DFT results

According to HISS, Si on Ga's site with added H near the interface of Si3N4 on the polar faces of GaN (d = 3.3 Å into GaN, interface 1: Ga-polar GaN(0001)/Si3N4) (remark: one site in one model; the passivant doesn't stay bonded at the defect; not checked against measurements) has a binding energy with respect to free atomic hydrogen (positive if favorable) for a Fermi level at the GaN valence band edge of 3.85 eV and an energy released on binding a free H atom with the Fermi level in the middle of the GaN band gap of 1.82 eV.